Calculated properties

We ran r2SCAN+rVV10 on trimethylaluminium adsorbed on amorphous Si₃N₄ film surface with NH₂ and NH site densities of 4.3 and 4.3 nm⁻², respectively (A = 1.16 nm² per cell) (remark: one patch of a glass that a learned potential made; the slab has a lower form) and found that its shortest adsorbate–surface Al–N distance (Al of the adsorbate, N of the surface) is 2.04 Å and its net charge of the adsorbed molecule by Bader charge analysis is 0.01 e.